Q: What does r2SCAN+rVV10//rev-vdW-DF2 give for HCO* → CO* + H* on Al/Sc-terminated Al3Sc(111) (remark: not checked against measurements)?
A: The reaction energy (each species adsorbed separately) is 0.29 eV.

Q: What does optB88-vdW//r2SCAN+rVV10 give for the reaction [C5H7O2]* + Ru(dmbd)(CO)3 → [C5H7O2]Ru(dmbd)(CO)2* + CO (Ru(dmbd)(CO)3 = tricarbonyl(2,3-dimethylbutadiene)ruthenium) at a full inhibitor layer of acetylacetone (enol) (bound by Hacac → C5H7O2* + ½ H2; 2.5 per nm²), less one molecule per cell, on bare Ru(0001) (1.57 nm² cell) (remark: not checked against measurements; a spectator ligand has slipped on or left its metal; other bonds change too)?
A: The reaction energy (from the separated reactants to the adsorbed products) is -1.33 eV.

Q: What does rev-vdW-DF2 give for the bond scission of adsorbed SiH2OH that gives SiHOH* and H* on molybdenum (111) (remark: not checked against measurements)?
A: The reaction energy (each species adsorbed separately) is -0.16 eV.

Q: What does rev-vdW-DF2//r2SCAN+rVV10 give for the reaction H(g) + CH3* → CH4(g) (abstraction by a radical) at a surface Si atom on 4H-SiC(11-20) with all other sites capped by H (neighbouring C atom carrying H, lateral cell area 1.07 nm²) (remark: not checked against measurements)?
A: The reaction energy (from the separated reactants to the separated products) is -1.17 eV.

Task: estimate the optB88-vdW//r2SCAN+rVV10 result for the reaction Mo(CO)6 → Mo(CO)5* + CO at a full inhibitor layer of hexafluoroacetylacetone (enol) (bound by Hhfac + OH* → C5HO2F6* + H2O; 2.7 per nm²), less one molecule per cell, on amorphous Al2O3 with 7.2 OH per 100 Å² of surface (lateral cell area: 1.11 nm²) (remark: not checked against measurements; one patch of a glass that a learned potential made; the slab has a lower form).
Answer: reaction energy (from the separated reactants to the adsorbed products) 0.96 eV and reaction energy (from the separated reactants to the separated products) 0.80 eV

Q: What does r2SCAN+rVV10//rev-vdW-DF2 give for the reaction N2H4* + Br* → NH2NH* + HBr* on N-terminated ε-TaN(10-11) (remark: not checked against measurements)?
A: The reaction energy (each species adsorbed separately) is 1.40 eV.

Q: What does rev-vdW-DF2 give for the elementary step SiBrCl3* → SiBrCl2* + Cl* on the Si-terminated (210) surface of TiSi (cell with b < c < a) (remark: not checked against measurements)?
A: The reaction energy (each species adsorbed separately) is -1.80 eV.

Task: estimate the RPBE//rev-vdW-DF2 result for the surface reaction C5* (ring) → CCCCC* on Ir(111) (ring-C5: a ring of bare carbon atoms) (remark: not checked against measurements).
Answer: reaction energy (each species adsorbed separately) -1.44 eV